According to MACE-MPA-0 (machine-learned potential), Ti₂CoIr₃ (space group Pmn2₁) has a formation enthalpy of -0.64 eV atom⁻¹.